Relaxed structures from a DFT study of Ru on Pt's site at the top of the slip by 1/6[11-2] on (111) in Pt (Fm-3m)

They can include metastable forms and reference structures, such as a clean host or a free molecule. Learned potentials proposed many of the starting structures, and made any amorphous part.

A guest at one site (Pt119Ru), relaxed in r2SCAN with the slip held:
120
Lattice="8.3613 -4.8274 0 0 9.6548 0 -0.1672 1.5126 22.8473" pbc="T T T"
Pt 5.576 -1.61 1.09
Pt 1.394 0.804 1.107
Pt 4.18 0.804 1.1
Pt 6.967 0.805 1.092
Pt 0.001 3.218 1.102
Pt 2.786 3.218 1.102
Pt 5.572 3.217 1.09
Pt 1.394 5.634 1.089
Pt 4.181 5.632 1.092
Pt 6.969 5.631 1.101
Pt -0.001 8.046 1.1
Pt 2.788 8.046 1.1
Pt 4.171 -0.799 3.382
Pt 6.958 -0.802 3.369
Pt -0.002 1.61 3.387
Pt 2.789 1.61 3.387
Pt 5.581 1.617 3.369
Pt 1.393 4.011 3.383
Pt 4.191 4.026 3.369
Pt 6.978 4.029 3.382
Pt 0.002 6.427 3.368
Pt 2.784 6.426 3.369
Pt 5.567 6.444 3.369
Pt 1.394 8.847 3.386
Pt 6.953 -2.405 5.641
Pt 5.562 0.01 5.646
Pt 4.195 2.422 5.641
Pt 6.983 2.418 5.646
Pt -0.004 4.813 5.645
Pt 2.791 4.812 5.646
Pt 5.586 4.837 5.646
Pt 1.394 7.225 5.64
Pt 4.166 7.245 5.645
Pt 2.768 0.011 5.677
Pt 1.393 2.392 5.68
Pt 0.02 9.667 5.677
Pt 5.57 -1.608 7.908
Ru 1.396 0.805 7.918
Pt 4.154 0.807 7.911
Pt 6.967 0.804 7.905
Pt 0.011 3.193 7.912
Pt 2.776 3.195 7.911
Pt 5.578 3.22 7.908
Pt 1.393 5.628 7.906
Pt 4.18 5.632 7.905
Pt 6.996 5.634 7.911
Pt 0.015 8.068 7.91
Pt 2.771 8.068 7.911
Pt 4.193 -0.811 10.21
Pt 6.979 -0.81 10.2
Pt 0.015 1.599 10.182
Pt 2.775 1.603 10.18
Pt 5.569 1.6 10.2
Pt 1.395 4.037 10.21
Pt 4.171 4.022 10.2
Pt 6.954 4.015 10.211
Pt -0.004 6.445 10.2
Pt 2.789 6.449 10.199
Pt 5.58 6.428 10.2
Pt 1.391 8.869 10.178
Pt 5.407 -1.705 12.544
Pt 8.194 -1.707 12.54
Pt 1.224 0.707 12.54
Pt 4.012 0.71 12.538
Pt 6.802 0.707 12.539
Pt 2.621 3.12 12.539
Pt 5.407 3.122 12.54
Pt 8.196 3.121 12.542
Pt 1.227 5.536 12.545
Pt 4.013 5.537 12.539
Pt 6.8 5.536 12.543
Pt 2.619 7.951 12.537
Pt 8.195 -3.314 14.843
Pt 4.011 -0.9 14.842
Pt 6.799 -0.901 14.845
Pt 2.62 1.513 14.841
Pt 5.407 1.514 14.841
Pt 8.194 1.511 14.844
Pt 1.226 3.924 14.844
Pt 4.015 3.927 14.842
Pt 6.802 3.927 14.842
Pt 2.62 6.338 14.844
Pt 5.407 6.342 14.844
Pt 1.227 8.752 14.841
Pt 6.8 -2.51 17.115
Pt 2.62 -0.096 17.112
Pt 5.407 -0.097 17.114
Pt 8.194 -0.096 17.115
Pt 1.226 2.317 17.115
Pt 4.014 2.317 17.114
Pt 6.8 2.317 17.112
Pt 2.62 4.731 17.115
Pt 5.407 4.73 17.113
Pt 8.194 4.731 17.112
Pt 1.226 7.145 17.114
Pt 4.014 7.144 17.113
Pt 5.407 -1.706 19.388
Pt 8.194 -1.705 19.389
Pt 1.226 0.708 19.387
Pt 4.014 0.708 19.387
Pt 6.8 0.709 19.388
Pt 2.62 3.122 19.389
Pt 5.407 3.121 19.387
Pt 8.194 3.122 19.386
Pt 1.226 5.535 19.389
Pt 4.014 5.536 19.388
Pt 6.8 5.535 19.388
Pt 2.62 7.949 19.386
Pt 8.195 -3.314 21.668
Pt 4.012 -0.901 21.663
Pt 6.803 -0.903 21.665
Pt 2.619 1.513 21.668
Pt 5.406 1.513 21.664
Pt 8.194 1.512 21.665
Pt 1.226 3.925 21.669
Pt 4.011 3.925 21.664
Pt 6.801 3.927 21.663
Pt 2.62 6.339 21.665
Pt 5.408 6.34 21.665
Pt 1.226 8.757 21.662

A guest at one site (Pt119Ru), relaxed in r2SCAN with the slip held:
120
Lattice="8.3613 -4.8274 0 0 9.6548 0 -0.1672 1.5126 22.8473" pbc="T T T"
Pt 5.568 -1.603 1.094
Pt 1.394 0.802 1.108
Pt 4.172 0.81 1.105
Pt 6.96 0.807 1.094
Pt -0.001 3.219 1.109
Pt 2.789 3.219 1.109
Pt 5.58 3.224 1.094
Pt 1.394 5.623 1.106
Pt 4.189 5.635 1.094
Pt 6.976 5.637 1.106
Pt 0.001 8.037 1.094
Pt 2.785 8.037 1.094
Pt 4.169 -0.801 3.374
Pt 6.955 -0.798 3.368
Pt 0.018 1.619 3.401
Pt 2.769 1.619 3.401
Pt 5.565 1.618 3.374
Pt 1.394 4.003 3.402
Pt 4.193 4.03 3.369
Pt 6.979 4.026 3.375
Pt -0.004 6.424 3.375
Pt 2.79 6.425 3.375
Pt 5.584 6.446 3.374
Pt 1.393 8.835 3.369
Pt 6.997 -2.413 5.642
Pt 2.773 0.024 5.641
Pt 5.574 0.001 5.64
Ru 1.393 2.413 5.648
Pt 4.152 2.414 5.642
Pt 6.967 2.414 5.641
Pt 0.014 4.802 5.642
Pt 2.774 4.803 5.642
Pt 5.575 4.828 5.641
Pt 1.393 7.24 5.641
Pt 4.181 7.241 5.641
Pt 0.014 9.678 5.641
Pt 5.583 -1.617 7.903
Pt 1.395 0.822 7.88
Pt 4.193 0.798 7.909
Pt 6.978 0.802 7.903
Pt 0.017 3.21 7.882
Pt 2.771 3.209 7.882
Pt 5.565 3.211 7.903
Pt 1.393 5.646 7.91
Pt 4.169 5.629 7.904
Pt 6.956 5.626 7.91
Pt -0.004 8.056 7.903
Pt 2.79 8.056 7.903
Pt 4.182 -0.807 10.207
Pt 6.969 -0.81 10.197
Pt -0.001 1.609 10.195
Pt 2.791 1.61 10.195
Pt 5.578 1.604 10.209
Pt 1.395 4.027 10.196
Pt 4.182 4.023 10.197
Pt 6.965 4.02 10.208
Pt -0.001 6.439 10.208
Pt 2.786 6.442 10.209
Pt 5.571 6.435 10.208
Pt 1.39 8.855 10.195
Pt 5.407 -1.704 12.546
Pt 8.193 -1.706 12.539
Pt 1.226 0.706 12.538
Pt 4.011 0.711 12.541
Pt 6.801 0.71 12.547
Pt 2.617 3.12 12.539
Pt 5.406 3.123 12.544
Pt 8.195 3.121 12.546
Pt 1.227 5.533 12.543
Pt 4.013 5.534 12.545
Pt 6.802 5.537 12.543
Pt 2.623 7.948 12.546
Pt 8.194 -3.315 14.843
Pt 4.015 -0.9 14.845
Pt 6.802 -0.902 14.845
Pt 2.62 1.513 14.843
Pt 5.407 1.512 14.846
Pt 8.196 1.513 14.847
Pt 1.226 3.926 14.845
Pt 4.012 3.925 14.844
Pt 6.799 3.926 14.845
Pt 2.619 6.341 14.847
Pt 5.406 6.339 14.845
Pt 1.227 8.755 14.844
Pt 6.801 -2.511 17.115
Pt 2.62 -0.097 17.114
Pt 5.407 -0.097 17.116
Pt 8.194 -0.096 17.117
Pt 1.226 2.318 17.114
Pt 4.013 2.317 17.115
Pt 6.801 2.317 17.115
Pt 2.62 4.731 17.116
Pt 5.407 4.73 17.115
Pt 8.194 4.731 17.114
Pt 1.226 7.145 17.117
Pt 4.014 7.145 17.115
Pt 5.408 -1.705 19.389
Pt 8.195 -1.706 19.392
Pt 1.226 0.711 19.387
Pt 4.013 0.708 19.388
Pt 6.803 0.707 19.389
Pt 2.619 3.122 19.392
Pt 5.406 3.122 19.388
Pt 8.194 3.121 19.389
Pt 1.226 5.534 19.393
Pt 4.011 5.534 19.389
Pt 6.801 5.536 19.388
Pt 2.62 7.948 19.389
Pt 8.193 -3.314 21.67
Pt 4.013 -0.901 21.663
Pt 6.801 -0.902 21.671
Pt 2.621 1.513 21.67
Pt 5.408 1.512 21.661
Pt 8.195 1.513 21.671
Pt 1.226 3.926 21.676
Pt 4.013 3.926 21.67
Pt 6.801 3.926 21.663
Pt 2.619 6.34 21.671
Pt 5.406 6.339 21.661
Pt 1.226 8.755 21.66

A guest at one site (Pt119Ru), relaxed in r2SCAN with the slip held:
120
Lattice="8.3613 -4.8274 0 0 9.6548 0 -0.1672 1.5126 22.8473" pbc="T T T"
Pt 5.562 -1.606 1.098
Pt 8.348 -1.602 1.093
Pt 1.411 0.815 1.125
Pt 4.163 0.815 1.125
Pt 6.959 0.813 1.099
Pt 2.787 3.199 1.126
Pt 5.587 3.226 1.093
Pt 1.39 5.62 1.099
Pt 4.184 5.62 1.099
Pt 6.977 5.641 1.099
Pt 0.012 8.049 1.099
Pt 2.787 8.03 1.092
Pt 4.167 -0.781 3.367
Pt 6.968 -0.805 3.369
Pt 0.028 1.609 3.369
Ru 2.787 1.609 3.368
Pt 5.546 1.609 3.368
Pt 1.408 3.999 3.369
Pt 4.166 3.999 3.369
Pt 6.967 4.023 3.37
Pt 0 6.437 3.369
Pt 2.787 6.437 3.369
Pt 5.575 6.437 3.369
Pt 1.407 8.874 3.368
Pt 6.978 -2.423 5.636
Pt 2.787 0.019 5.607
Pt 5.587 -0.007 5.641
Pt 1.412 2.403 5.608
Pt 4.162 2.403 5.607
Pt 6.958 2.404 5.636
Pt 0.012 4.824 5.636
Pt 2.787 4.843 5.642
Pt 5.562 4.824 5.637
Pt 1.39 7.254 5.636
Pt 4.185 7.254 5.636
Pt -0.013 9.647 5.642
Pt 5.585 -1.612 7.909
Pt 1.391 0.803 7.892
Pt 4.183 0.803 7.892
Pt 6.975 0.798 7.91
Pt 0.011 3.213 7.897
Pt 2.787 3.221 7.894
Pt 5.563 3.212 7.898
Pt 1.395 5.642 7.91
Pt 4.179 5.642 7.91
Pt 6.961 5.625 7.91
Pt -0.01 8.043 7.91
Pt 2.788 8.056 7.896
Pt 4.177 -0.807 10.201
Pt 6.96 -0.801 10.214
Pt 0.001 1.614 10.201
Pt 2.787 1.609 10.194
Pt 5.574 1.613 10.202
Pt 1.39 4.021 10.203
Pt 4.184 4.021 10.203
Pt 6.976 4.028 10.214
Pt 0 6.436 10.212
Pt 2.786 6.428 10.214
Pt 5.574 6.436 10.212
Pt 1.398 8.849 10.2
Pt 5.405 -1.705 12.546
Pt 8.194 -1.706 12.545
Pt 1.227 0.708 12.54
Pt 4.013 0.708 12.54
Pt 6.799 0.71 12.548
Pt 2.62 3.12 12.543
Pt 5.407 3.122 12.545
Pt 8.196 3.122 12.548
Pt 1.226 5.533 12.548
Pt 4.014 5.533 12.549
Pt 6.801 5.537 12.549
Pt 2.62 7.948 12.545
Pt 8.195 -3.315 14.847
Pt 4.014 -0.901 14.845
Pt 6.801 -0.902 14.847
Pt 2.62 1.513 14.845
Pt 5.406 1.512 14.847
Pt 8.194 1.513 14.849
Pt 1.227 3.926 14.848
Pt 4.013 3.926 14.848
Pt 6.8 3.926 14.847
Pt 2.62 6.341 14.849
Pt 5.407 6.34 14.849
Pt 1.226 8.754 14.845
Pt 6.801 -2.51 17.117
Pt 2.62 -0.094 17.114
Pt 5.406 -0.096 17.116
Pt 8.196 -0.098 17.117
Pt 1.227 2.317 17.12
Pt 4.013 2.317 17.12
Pt 6.8 2.317 17.117
Pt 2.62 4.73 17.121
Pt 5.405 4.73 17.117
Pt 8.195 4.731 17.116
Pt 1.226 7.144 17.117
Pt 4.013 7.144 17.117
Pt 5.407 -1.706 19.387
Pt 8.195 -1.706 19.395
Pt 1.226 0.709 19.394
Pt 4.014 0.709 19.394
Pt 6.802 0.708 19.385
Pt 2.62 3.121 19.4
Pt 5.406 3.121 19.395
Pt 8.194 3.122 19.387
Pt 1.227 5.535 19.396
Pt 4.012 5.535 19.396
Pt 6.799 5.535 19.385
Pt 2.62 7.951 19.385
Pt 4.012 -0.91 21.664
Pt 6.794 -0.895 21.664
Pt -0.159 1.518 21.676
Pt 2.62 1.509 21.678
Pt 5.398 1.518 21.676
Pt 8.185 1.516 21.664
Pt 1.224 3.927 21.68
Pt 4.015 3.927 21.68
Pt 6.807 3.933 21.664
Pt 2.62 6.33 21.676
Pt 5.416 6.343 21.664
Pt 1.228 8.745 21.664

A guest at one site (Pt119Ru), relaxed in r2SCAN with the slip held:
120
Lattice="8.3613 -4.8274 0 0 9.6548 0 -0.1672 1.5126 22.8473" pbc="T T T"
Pt 5.574 -1.61 1.093
Ru 1.394 0.806 1.093
Pt 4.153 0.804 1.093
Pt 6.968 0.804 1.093
Pt 0.014 3.194 1.094
Pt 2.774 3.195 1.094
Pt 5.574 3.218 1.093
Pt 1.393 5.632 1.093
Pt 4.181 5.632 1.093
Pt 6.995 5.631 1.093
Pt 0.014 8.069 1.092
Pt 2.773 8.07 1.092
Pt 0.018 1.599 3.336
Pt 2.769 1.599 3.335
Pt 1.393 8.87 3.334
Pt 4.194 -0.812 3.369
Pt 6.98 -0.808 3.363
Pt 5.565 1.6 3.363
Pt 1.394 4.039 3.369
Pt 4.168 4.02 3.363
Pt 6.954 4.015 3.369
Pt -0.004 6.449 3.363
Pt 2.791 6.45 3.363
Pt 5.584 6.427 3.363
Pt 6.978 -2.42 5.628
Pt 2.789 -0.001 5.624
Pt 5.581 -0.007 5.64
Pt 1.394 2.417 5.625
Pt 4.17 2.408 5.628
Pt 6.958 2.411 5.641
Pt 0.002 4.837 5.641
Pt 2.785 4.837 5.641
Pt 5.567 4.821 5.641
Pt 4.191 7.238 5.641
Pt 1.393 7.253 5.628
Pt -0.002 9.653 5.624
Pt 5.574 -1.609 7.912
Pt 1.394 0.805 7.897
Pt 4.18 0.805 7.902
Pt 6.967 0.804 7.911
Pt 0 3.218 7.903
Pt 2.788 3.218 7.903
Pt 5.574 3.219 7.912
Pt 1.393 5.631 7.912
Pt 4.181 5.632 7.911
Pt 6.969 5.633 7.903
Pt 0.001 8.045 7.902
Pt 2.786 8.046 7.901
Pt 4.177 -0.802 10.208
Pt 6.967 -0.805 10.209
Pt 0 1.609 10.206
Pt 2.787 1.609 10.205
Pt 5.575 1.61 10.208
Pt 1.394 4.019 10.211
Pt 4.182 4.023 10.209
Pt 6.971 4.025 10.208
Pt 0.001 6.435 10.209
Pt 2.786 6.436 10.208
Pt 5.573 6.437 10.209
Pt 1.394 8.851 10.204
Pt 5.408 -1.706 12.547
Pt 8.194 -1.706 12.549
Pt 1.226 0.708 12.547
Pt 4.014 0.707 12.547
Pt 6.802 0.709 12.548
Pt 2.619 3.122 12.549
Pt 5.406 3.121 12.547
Pt 8.194 3.122 12.546
Pt 1.227 5.537 12.549
Pt 4.013 5.536 12.547
Pt 6.799 5.535 12.547
Pt 2.62 7.95 12.545
Pt 4.013 -0.901 14.847
Pt 6.803 -0.902 14.848
Pt 5.405 1.513 14.848
Pt 8.194 1.512 14.848
Pt 4.011 3.925 14.848
Pt 6.801 3.926 14.847
Pt 2.62 6.34 14.848
Pt 5.409 6.34 14.848
Pt 1.227 8.756 14.847
Pt 8.195 -3.315 14.852
Pt 2.619 1.513 14.852
Pt 1.226 3.925 14.853
Pt 6.801 -2.511 17.123
Pt 2.62 -0.096 17.123
Pt 5.407 -0.097 17.113
Pt 8.195 -0.097 17.123
Pt 1.226 2.317 17.129
Pt 4.013 2.316 17.123
Pt 6.8 2.317 17.115
Pt 2.619 4.731 17.123
Pt 5.406 4.73 17.113
Pt 8.194 4.732 17.123
Pt 1.226 7.146 17.113
Pt 4.014 7.144 17.115
Pt 5.4 -1.699 19.388
Pt 8.192 -1.705 19.404
Pt 1.226 0.705 19.403
Pt 4.004 0.714 19.4
Pt 6.791 0.711 19.388
Pt 2.622 3.123 19.404
Pt 5.414 3.128 19.388
Pt 8.196 3.113 19.388
Pt 1.226 5.524 19.401
Pt 4.022 5.538 19.388
Pt 6.809 5.541 19.401
Pt 2.618 7.94 19.388
Pt 4.002 -0.897 21.669
Pt 6.788 -0.893 21.663
Pt -0.15 1.522 21.696
Pt 2.602 1.523 21.696
Pt 5.398 1.522 21.669
Pt 8.191 1.5 21.669
Pt 1.226 3.906 21.697
Pt 4.026 3.934 21.663
Pt 6.812 3.93 21.669
Pt 2.623 6.328 21.669
Pt 5.416 6.349 21.669
Pt 1.226 8.738 21.663

A guest at one site (Pt119Ru, net moment 7.3 μB), relaxed in r2SCAN with the slip held:
120
Lattice="8.3613 -4.8274 0 0 9.6548 0 -0.1672 1.5126 22.8473" pbc="T T T"
Pt 5.574 -1.609 1.092
Pt 1.395 0.805 1.098
Pt 4.18 0.805 1.098
Pt 6.967 0.805 1.093
Pt 0.003 3.217 1.094
Pt 2.787 3.217 1.1
Pt 5.571 3.217 1.094
Pt 1.394 5.632 1.093
Pt 4.18 5.632 1.093
Pt 6.968 5.632 1.092
Pt 0 8.046 1.091
Pt 2.787 8.048 1.091
Pt 4.181 -0.803 3.375
Pt 6.971 -0.806 3.363
Pt 0.002 1.607 3.375
Pt 2.787 1.609 3.385
Pt 5.573 1.607 3.376
Pt 1.395 4.023 3.376
Pt 4.178 4.022 3.377
Pt 6.964 4.021 3.363
Pt 0 6.437 3.366
Pt 2.787 6.44 3.363
Pt 5.574 6.436 3.366
Pt 1.393 8.852 3.374
Pt 6.963 -2.408 5.639
Pt 5.569 0.004 5.649
Pt 6.972 2.419 5.64
Pt -0.006 4.829 5.64
Pt 2.787 4.819 5.65
Pt 5.58 4.828 5.64
Pt 1.396 7.235 5.638
Pt 4.179 7.234 5.64
Pt 0.006 9.659 5.647
Pt 2.787 -0.001 5.662
Pt 1.393 2.414 5.663
Pt 4.181 2.413 5.665
Pt 5.562 -1.605 7.91
Pt 1.408 0.813 7.949
Pt 6.957 0.815 7.912
Pt -0.015 3.228 7.911
Pt 5.588 3.227 7.914
Pt 1.391 5.619 7.911
Pt 4.185 5.618 7.912
Pt 6.977 5.641 7.909
Pt 0.012 8.049 7.908
Pt 2.788 8.028 7.91
Pt 4.165 0.815 7.951
Pt 2.788 3.201 7.952
Pt 4.172 -0.787 10.209
Pt 6.968 -0.797 10.207
Pt 0.019 1.616 10.208
Ru 2.77 1.6 10.221
Pt 5.548 1.612 10.217
Pt 1.404 4.006 10.211
Pt 4.17 3.998 10.218
Pt 6.973 4.025 10.206
Pt 0.004 6.439 10.202
Pt 2.794 6.433 10.206
Pt 5.577 6.438 10.202
Pt 1.409 8.864 10.206
Pt 5.399 -1.708 12.541
Pt 8.186 -1.707 12.545
Pt 1.236 0.713 12.52
Pt 4.013 0.715 12.513
Pt 6.801 0.707 12.545
Pt 2.626 3.118 12.514
Pt 8.196 3.121 12.54
Pt 1.22 5.529 12.541
Pt 4.013 5.537 12.545
Pt 6.801 5.538 12.54
Pt 2.615 7.942 12.544
Pt 5.417 3.128 12.551
Pt 8.197 -3.316 14.838
Pt 4.013 -0.899 14.838
Pt 6.802 -0.903 14.845
Pt 2.622 1.513 14.832
Pt 5.405 1.511 14.839
Pt 8.194 1.513 14.846
Pt 1.228 3.925 14.839
Pt 4.01 3.926 14.84
Pt 6.8 3.926 14.845
Pt 2.619 6.342 14.845
Pt 5.407 6.34 14.846
Pt 1.226 8.757 14.838
Pt 6.8 -2.51 17.115
Pt 2.621 -0.097 17.107
Pt 5.406 -0.097 17.11
Pt 8.192 -0.096 17.117
Pt 1.226 2.318 17.109
Pt 4.013 2.318 17.109
Pt 6.801 2.318 17.116
Pt 2.619 4.73 17.112
Pt 5.408 4.731 17.116
Pt 8.196 4.732 17.109
Pt 1.226 7.144 17.114
Pt 4.014 7.142 17.116
Pt 5.406 -1.705 19.386
Pt 8.195 -1.706 19.387
Pt 1.228 0.709 19.383
Pt 4.012 0.708 19.383
Pt 6.799 0.708 19.387
Pt 2.62 3.121 19.387
Pt 5.406 3.121 19.387
Pt 8.195 3.123 19.386
Pt 1.227 5.535 19.389
Pt 4.013 5.534 19.389
Pt 6.802 5.536 19.387
Pt 2.62 7.949 19.385
Pt 8.194 -3.315 21.662
Pt 4.013 -0.901 21.661
Pt 6.801 -0.901 21.663
Pt 2.62 1.512 21.664
Pt 5.407 1.512 21.663
Pt 8.194 1.513 21.663
Pt 1.226 3.926 21.666
Pt 4.013 3.926 21.666
Pt 6.8 3.926 21.662
Pt 2.62 6.34 21.665
Pt 5.407 6.34 21.663
Pt 1.226 8.754 21.661

A guest at one site (Pt119Ru, net moment 8.7 μB), relaxed in r2SCAN with the slip held:
120
Lattice="8.3613 -4.8274 0 0 9.6548 0 -0.1672 1.5126 22.8473" pbc="T T T"
Pt 5.578 -1.611 1.087
Pt 1.394 0.804 1.106
Pt 4.179 0.803 1.098
Pt 6.968 0.805 1.092
Pt 0.002 3.218 1.099
Pt 2.785 3.218 1.099
Pt 5.57 3.216 1.087
Pt 1.394 5.636 1.087
Pt 4.181 5.632 1.092
Pt 6.969 5.631 1.099
Pt -0.001 8.048 1.098
Pt 2.788 8.048 1.098
Pt 4.177 -0.803 3.374
Pt 6.961 -0.803 3.368
Pt -0.001 1.61 3.387
Pt 2.789 1.609 3.387
Pt 5.579 1.613 3.368
Pt 1.393 4.019 3.375
Pt 4.187 4.025 3.368
Pt 6.971 4.025 3.374
Pt 0.001 6.431 3.367
Pt 2.785 6.43 3.368
Pt 5.57 6.441 3.368
Pt 1.394 8.849 3.387
Pt 6.952 -2.405 5.641
Pt 5.561 0.01 5.645
Pt 4.196 2.423 5.641
Pt 6.983 2.419 5.645
Pt -0.004 4.812 5.644
Pt 2.79 4.811 5.645
Pt 5.587 4.837 5.645
Pt 1.394 7.223 5.64
Pt 4.166 7.245 5.645
Pt 2.771 0.009 5.674
Pt 1.393 2.395 5.675
Pt 0.017 9.665 5.674
Pt 5.57 -1.607 7.907
Ru 1.396 0.805 7.929
Pt 4.156 0.807 7.912
Pt 6.967 0.804 7.903
Pt 0.009 3.196 7.913
Pt 2.776 3.196 7.913
Pt 5.578 3.221 7.907
Pt 1.393 5.627 7.906
Pt 4.18 5.632 7.903
Pt 6.993 5.634 7.912
Pt 0.014 8.066 7.911
Pt 2.773 8.065 7.912
Pt 4.191 -0.81 10.212
Pt 6.977 -0.809 10.201
Pt 0.007 1.601 10.189
Pt 2.785 1.609 10.189
Pt 5.573 1.602 10.199
Pt 1.394 4.035 10.212
Pt 4.174 4.025 10.2
Pt 6.954 4.015 10.213
Pt -0.003 6.442 10.2
Pt 2.788 6.446 10.2
Pt 5.577 6.431 10.2
Pt 1.389 8.861 10.188
Pt 5.408 -1.706 12.545
Pt 8.194 -1.703 12.544
Pt 1.225 0.707 12.538
Pt 4.012 0.708 12.541
Pt 6.8 0.708 12.541
Pt 2.619 3.12 12.542
Pt 5.407 3.121 12.54
Pt 8.195 3.121 12.544
Pt 1.227 5.536 12.546
Pt 4.013 5.535 12.541
Pt 6.8 5.537 12.544
Pt 2.622 7.948 12.543
Pt 8.195 -3.315 14.843
Pt 4.013 -0.9 14.845
Pt 6.8 -0.901 14.846
Pt 2.619 1.512 14.842
Pt 5.406 1.513 14.842
Pt 8.194 1.512 14.844
Pt 1.226 3.926 14.847
Pt 4.013 3.926 14.843
Pt 6.8 3.926 14.843
Pt 2.62 6.34 14.845
Pt 5.408 6.341 14.844
Pt 1.227 8.753 14.842
Pt 6.801 -2.51 17.115
Pt 2.619 -0.096 17.112
Pt 5.407 -0.097 17.114
Pt 8.194 -0.096 17.116
Pt 1.226 2.318 17.116
Pt 4.013 2.317 17.114
Pt 6.8 2.317 17.112
Pt 2.62 4.731 17.115
Pt 5.407 4.73 17.113
Pt 8.194 4.731 17.112
Pt 1.226 7.145 17.114
Pt 4.014 7.144 17.114
Pt 5.407 -1.706 19.387
Pt 8.194 -1.706 19.39
Pt 1.226 0.708 19.388
Pt 4.013 0.708 19.386
Pt 6.8 0.708 19.387
Pt 2.62 3.122 19.389
Pt 5.407 3.121 19.386
Pt 8.194 3.122 19.385
Pt 1.226 5.535 19.388
Pt 4.014 5.536 19.387
Pt 6.8 5.535 19.387
Pt 2.62 7.949 19.385
Pt 8.194 -3.315 21.668
Pt 4.013 -0.901 21.662
Pt 6.802 -0.902 21.664
Pt 2.619 1.513 21.667
Pt 5.407 1.513 21.663
Pt 8.194 1.512 21.663
Pt 1.226 3.925 21.668
Pt 4.012 3.925 21.663
Pt 6.801 3.926 21.662
Pt 2.62 6.34 21.663
Pt 5.407 6.34 21.663
Pt 1.226 8.756 21.662

A guest at one site (Pt119Ru, net moment 8.3 μB), relaxed in r2SCAN with the slip held:
120
Lattice="8.3613 -4.8274 0 0 9.6548 0 -0.1672 1.5126 22.8473" pbc="T T T"
Pt 5.57 -1.605 1.093
Pt 1.394 0.803 1.107
Pt 4.178 0.807 1.099
Pt 6.962 0.807 1.093
Pt -0.001 3.219 1.109
Pt 2.788 3.219 1.109
Pt 5.578 3.222 1.093
Pt 1.394 5.628 1.1
Pt 4.186 5.634 1.093
Pt 6.971 5.634 1.099
Pt 0.001 8.04 1.093
Pt 2.786 8.04 1.093
Pt 4.169 -0.801 3.374
Pt 6.955 -0.797 3.368
Pt 0.015 1.618 3.397
Pt 2.772 1.618 3.397
Pt 5.565 1.618 3.374
Pt 1.394 4.006 3.398
Pt 4.194 4.031 3.369
Pt 6.979 4.027 3.374
Pt -0.003 6.425 3.374
Pt 2.79 6.425 3.374
Pt 5.584 6.445 3.374
Pt 1.393 8.834 3.368
Pt 6.994 -2.413 5.641
Pt 2.774 0.021 5.641
Pt 5.574 0 5.641
Ru 1.394 2.414 5.647
Pt 4.155 2.414 5.642
Pt 6.967 2.414 5.642
Pt 0.012 4.806 5.642
Pt 2.775 4.806 5.642
Pt 5.575 4.828 5.642
Pt 1.393 7.24 5.641
Pt 4.181 7.241 5.642
Pt 0.013 9.676 5.641
Pt 5.583 -1.617 7.904
Pt 1.395 0.82 7.883
Pt 4.194 0.797 7.91
Pt 6.978 0.802 7.904
Pt 0.015 3.211 7.885
Pt 2.773 3.21 7.886
Pt 5.565 3.21 7.905
Pt 1.393 5.647 7.911
Pt 4.169 5.628 7.905
Pt 6.955 5.625 7.91
Pt -0.003 8.057 7.904
Pt 2.79 8.056 7.904
Pt 4.178 -0.806 10.209
Pt 6.963 -0.806 10.203
Pt 0.001 1.61 10.193
Pt 2.789 1.61 10.194
Pt 5.575 1.608 10.21
Pt 1.395 4.024 10.196
Pt 4.188 4.027 10.204
Pt 6.969 4.021 10.209
Pt -0.002 6.436 10.21
Pt 2.786 6.438 10.21
Pt 5.574 6.438 10.209
Pt 1.39 8.848 10.202
Pt 5.406 -1.704 12.547
Pt 8.193 -1.706 12.539
Pt 1.227 0.707 12.538
Pt 4.012 0.71 12.542
Pt 6.8 0.71 12.549
Pt 2.619 3.121 12.539
Pt 5.407 3.123 12.547
Pt 8.195 3.121 12.548
Pt 1.227 5.532 12.545
Pt 4.013 5.535 12.548
Pt 6.802 5.537 12.544
Pt 2.622 7.948 12.549
Pt 8.195 -3.315 14.842
Pt 4.015 -0.9 14.846
Pt 6.803 -0.902 14.846
Pt 2.619 1.513 14.842
Pt 5.407 1.511 14.846
Pt 8.195 1.513 14.848
Pt 1.226 3.926 14.845
Pt 4.011 3.925 14.845
Pt 6.799 3.927 14.845
Pt 2.619 6.341 14.848
Pt 5.407 6.339 14.846
Pt 1.226 8.755 14.845
Pt 6.801 -2.511 17.115
Pt 2.62 -0.096 17.113
Pt 5.407 -0.097 17.115
Pt 8.194 -0.096 17.118
Pt 1.226 2.318 17.115
Pt 4.013 2.317 17.114
Pt 6.8 2.317 17.115
Pt 2.62 4.731 17.117
Pt 5.407 4.73 17.115
Pt 8.194 4.731 17.113
Pt 1.226 7.145 17.116
Pt 4.014 7.144 17.116
Pt 5.408 -1.706 19.388
Pt 8.195 -1.706 19.391
Pt 1.226 0.711 19.386
Pt 4.013 0.708 19.387
Pt 6.802 0.707 19.388
Pt 2.62 3.122 19.391
Pt 5.406 3.122 19.387
Pt 8.194 3.121 19.387
Pt 1.226 5.535 19.392
Pt 4.012 5.535 19.388
Pt 6.801 5.535 19.387
Pt 2.62 7.949 19.387
Pt 8.193 -3.313 21.668
Pt 4.013 -0.901 21.663
Pt 6.802 -0.902 21.669
Pt 2.621 1.514 21.668
Pt 5.41 1.511 21.659
Pt 8.196 1.512 21.669
Pt 1.226 3.926 21.675
Pt 4.012 3.925 21.669
Pt 6.801 3.926 21.662
Pt 2.618 6.34 21.669
Pt 5.404 6.338 21.659
Pt 1.226 8.757 21.658
